Computed values

Task: estimate the PBEsol on HSE06 geometries result for the iron-boron pair (Fe_Ga–B_Ga) in wurtzite GaN (space group P6₃mc) (charge +1, spin 3, about C1 symmetry, nucleus: Ga with 4 N at 1.93 to 1.95 Å, 3.16 Å from the atom with the most spin) (remark: a state with opposed spins is lower; not HSE06's ground state; the isotropic part lacks core polarization).
Answer: isotropic ⁶⁹Ga hyperfine coupling a -4.92 MHz and axial ⁶⁹Ga hyperfine coupling b (A∥ = a + 2b) 1.02 MHz